Simulation summary

(001) tetragonal La2SnO surface in P4/nmm, 9.2 Å thin film | HSE (remark: doubtful) | vacuum work function: 3.26 eV
(110) cubic Pd2AgSn surface in Fm-3m, 4.5 Å thin film | HSE | vacuum work function: 4.46 eV
CoGaGe in P4/nmm, (001) surface, 10.9 Å film | r²SCAN | vacuum work function: 4.61 eV
(100) tetragonal Cu5Al2Si surface in I4/mmm, 3.8 Å thin film | r²SCAN | vacuum work function: 4.50 eV
TaIr, (101) slab, thickness ≈ 11 Å, indexed as {210} in the underlying cubic cell, Co substituted for the outermost Ir | DFT-LDA | vacuum work function: 4.38 eV
(101) tetragonal Hf4CuGa surface in P4/mcc, 8.1 Å thin film | BEEF-vdW | vacuum work function: 3.86 eV
(110) monoclinic Ti8Ir2Ga surface in C2/m, 4.1 Å thin film | EV93 | vacuum work function: 3.03 eV
(010) orthorhombic B5PAs2Sb2 surface in Imm2, 6.9 Å thin film | GGA-PBEsol | vacuum work function: 4.83 eV